Computed values

According to r2SCANh, rutile MgF2 [P42/mnm] (started as Pnnm) has a computed Eg (direct) of 9.191 eV. When it is measured, the band gap is 12.2 eV.
According to HSE06, NaHTe [C2] has a computed Eg (direct) of 3.382 eV.
At the HSEsol level, La6MoO12 [R-3] (P = 2 GPa) shows a computed Eg (direct) of 3.705 eV.
At the PBEsol level, InAl5Sb6 [P3m1] shows a computed Eg (direct) of 0.582 eV.
According to HSE06, Sr2ScO3Cl [P4/nmm] (uniaxial [110] strain of -3%) has a computed Eg (direct) of 5.628 eV.
According to r2SCAN0, MgTe [R3m] (biaxially strained by +1% in the (0001) plane) (remark: doubtful: the k-mesh, or the interpolation on it, may be too coarse) has a computed Eg (direct) of 4.128 eV. As measured, unstrained MgTe (zincblende, F-43m) has a band gap of 3.4 eV (direct, low temperature).
At the HSE06+D3(BJ) level, BiSbTe5 [Cm] (-1% uniaxial strain along [010]) shows a computed Eg (direct) of 0.859 eV.
At the LAK level, Cs3Au2Br [P4/mmm] shows a computed Eg (direct) of 2.725 eV.
At the PBEsol level, KNaO6At2 [R3] shows a computed Eg (direct) of 1.030 eV.
At the r²SCAN level, CaZnOTe [P63mc] shows a computed Eg (direct) of 2.167 eV.
According to HSE06, SnGeO2 [P4/nmm] (uniaxial [100] strain of +1%) has a computed Eg (direct) of 2.657 eV.
According to r2SCANh, SrCa2As2 [P-3m1] (biaxially strained by -2.4% in the (0001) plane) has a computed Eg (direct) of 2.675 eV.